Computed values

Compound, Symmetry, Case, Method, Remark, Isotropic ¹¹⁹Sn hyperfine coupling constant A_iso [MHz], A_dip(¹¹⁹Sn) (A∥ = A_iso + 2A_dip) [MHz]
rutile SnO2, P42/mnm, "Ti on Sn's site, charge +1, spin 1/2, about C2v symmetry, nucleus: Sn with 6 O at 2.06 to 2.09 Å, 4.2 Å from the atom with the most spin, mean of 4 alike", r²SCAN on HSE06 geometries, the isotropic part lacks core polarization, 15.7, -0.36
quartz (silica), P3_221, "Sn_Si-F_i complex, charge 0, spin 1/2, about C1 symmetry, nucleus: Sn with 4 O at 1.90 to 2.07 Å and 1 F at 2.02 Å, part of the defect, 2.07 Å from the atom with the most spin", DD-PBE0 on HSE06 geometries, "HSE06, which gave the structure, may spread the hole too far; the isotropic part lacks core polarization", 209, 12.2
IGZO, P2/m, "N_O-Sn_Ga complex, Ga and Zn ordered in rows, charge +1, spin 1/2, on the O site with 2 Ga and 2 Zn at a mean 2.03 Å, about C1 symmetry, nucleus: Sn with 4 O at 1.96 to 2.14 Å and 1 N at 2.03 Å, part of the defect, 2.03 Å from the atom with the most spin", PBEsol on HSE06 geometries, the isotropic part lacks core polarization, 358, 7.79
wurtzite ZnO, P63mc, "Sn on Zn's site next to a vacancy of Zn, charge +2, spin 1, about Cs symmetry, nucleus: Sn with 5 O at 1.93 to 2.33 Å, part of the defect, 4.42 Å from the atom with the most spin", r²SCAN on HSE06 geometries, the isotropic part lacks core polarization, 14.2, -0.14
c-silicon, -, "Sn_Si-V_Si complex, charge +1, spin 1/2, about C2h symmetry, nucleus: Sn with 6 Si at 2.87 to 2.89 Å, part of the defect, 2.87 Å from the atom with the most spin", DD-PBE0 on HSE06 geometries, sensitive to the k-mesh; the isotropic part lacks core polarization, 331, 11.0